DFT results

Crystal & Symmetry & System & Functional & Bond distance r_Hf–O (bond with the largest elongation, ε_tensile = 5.6%) [Å] & Bond distance r_Hf–O (bond with the largest elongation, ε_tensile = 6.2%) [Å] & Bond distance r_Hf–O (bond with the largest elongation, ε_tensile = 7.5%) [Å] \\
\hline
HfO2 & P21/c & baddeleyite structure, axes a < b < c, β = 100°, in tension along [101], other stresses relaxed & r2SCAN meta-GGA & 2.432 & 2.476 & 2.592 \\